bixbyite In2O3 [Ia-3], C on O's site next to Ti on In's site, charge +1, C1 symmetry, local vibrational mode: the 2nd highest of 2; r²SCAN (remark: its lab check passed, but had no case like this); Δω_harm (¹²C→¹³C at defect C): -12.8 cm⁻¹; harmonic wavenumber shift Δν for ¹⁸O-for-¹⁶O substitution at one oxygen atom 1.51 Å from the defect's carbon: -11.5 cm⁻¹
Cu(hfac)2 adsorbed on Al/Cu-terminated θ-CuAl2(101), hfac: hexafluoroacetylacetonate; optB88-vdW//rev-vdW-DF2 (remark: the same calculation in rev-vdW-DF2 missed its lab check; a bond is so stretched that an adsorbate may be little more than its pieces; some starts fell apart, so it may be short-lived); adsorption energy E_ads (negative = bound): -4.20 eV; energy of formation from Cu(s), H₂O(g), CH₄(g), HF(g) and H₂(g): 15.74 eV
titanium-containing Σ = 5 (001) twist boundary in face-centred cubic Cu, substituting for Cu, 3.13 solute atoms per nm²; r2SCAN + Landauer transport (remark: this method missed its lab check on pure metals' clean boundaries; what a magnetic solute adds depends strongly on the functional; the functionals differ on the solute's moment; may not be converged); RA of the spin-up channel alone: 1.90 fΩ m²; AR_↓: 0.994 fΩ m²
niobium (110) surface, bare before adsorption, with 3.3 × 10¹⁴ O atoms/cm² adsorbed, 0.92 nm² cell; r2SCAN+rVV10; q_Nb from Bader analysis before modification, averaged over surface Nb that will bond to 1 added O: -0.11 e; post-modification mean Bader charge of surface Nb bound to 1 added O: 0.31 e; mean interatomic distance, prior to modification, along the Nb–Nb back bonds that stay intact, for surface Nb binding 1 added O: 2.827 Å; mean Nb–Nb back-bond length after modification, intact back bonds of surface Nb bonded to 1 added O: 2.856 Å
a-SnO₂, one triplet O2 molecule, at one cell's bottleneck, in a ring of 5 Sn and 5 O atoms, centred 1.43 Å from the nearest atom of the undisturbed glass, closest contact O to O 2.15 Å; r2SCAN+rVV10 (remark: not checked against measurements; a learned potential made the glass; the search can miss sites where the gas takes an electron or reacts); E_a for permeation (highest transition state on the easiest route through the glass vs. the free gas): 2.83 eV; migration barrier from the lowest-energy site to the highest saddle point on the most favorable path through the glass: 2.21 eV; zero-point energy correction to the permeation barrier: 0.05 eV
interstitial carbon near the interface of nitridated SiO₂ on 4H-polytype SiC(112̄0), 0.9 Å into the 4H-SiC from interface 2, bonded to 1 O at charge +2, bonded to 1 N + 3 Si at charge -2; r²SCAN (remark: one site in one model; not converged with the cell's size; its depth differs with its charge; the same calculation in HSE06 missed its lab check); effective correlation energy U for defect charge q = +1: 0.85 eV
interstitially incorporated Ni in amorphous MgAl₂O₄, charge +3, mean over cells' lowest sites; r²SCAN (remark: a learned potential made the glass; charge or spin leaves the guest in some cells); Bader partial charge of nickel: 1.34 e; total magnetisation: 3 Bohr magnetons
amorphous Al₂O₃ with 7.2 F/nm², ligand transfer F* + Zn(C2H5)2 → C2H5* + ZnF(C2H5), which hands C2H5 to a top Al atom (originally bonded to 2 O and 2 F), 1.11 nm² cell; ωB97M-V//r2SCAN+rVV10 (remark: r2SCAN+rVV10 missed its lab check on barriers; a more strongly bound state lies off this path; one patch of a glass that a learned potential made; the surface is metastable, as it has a lower form); overall barrier including desorption (largest rise from any state to a later one): 1.46 eV
V_O defect in the vicinity of the interface between a-Al₂O₃ and the (112̄0) surface of ZnO, 2.3 Å into the amorphous Al2O3 from interface 2, at a site bonded to 3 Al; HSE (remark: one site in one model; a nearby site is lower; a lower state of another sort isn't counted; not converged with the cell's size; a lower structure may be missing; this method missed its lab check; includes rebonding); position of the vertical +1 → +2 level above the top of the valence band of ZnO: 0.15 eV; relaxation energy after the vertical transition from charge +1 to +2: 1.68 eV; mass-weighted atomic displacement on charge capture or emission, ΔQ (+2/+1): 17.2 amu^½ Å
cubic Y₂O₃, F–Zr defect pair (FO–ZrY), charge -1, spin 1/2, on the Y site with 6 O at a mean 2.28 Å, about C1 symmetry, nucleus: O with 4 Y at 2.22 to 2.30 Å, 4.07 Å from the atom with the most spin; r2SCAN on HSE06 geometries; electric quadrupole interaction constant eQV_zz/h of O-17: 0.99 MHz; Voronoi atomic spin population ρ: 0.069 electrons
Br in place of one Si atom 5.0 Å below the Si/Ti-terminated TiSi(210) surface, axes b < c < a; rev-vdW-DF2 (remark: this method missed its lab check on pure metals); incorporation energy of Br in place of Si (Br supplied by gaseous HBr minus ½ H₂, displaced atom going to crystalline Si): 2.86 eV
a-In-Ga-O (cation ratio In:Ga = 1:2), Ga atom (bonded to 4 O; 3.63 Å from the defect) at an O vacancy (charge 0; the missing O was bonded to 2 Ga; nearest metals Ga at 1.6 Å, Ga at 1.7 Å, Ga at 2.6 Å, In at 3.3 Å and In at 3.5 Å); r²SCAN (remark: such values missed their lab check; a learned potential made the glass); ⁷¹Ga NMR quadrupolar coupling parameter C_Q: 20.6 MHz; quadrupole asymmetry parameter η: 0.43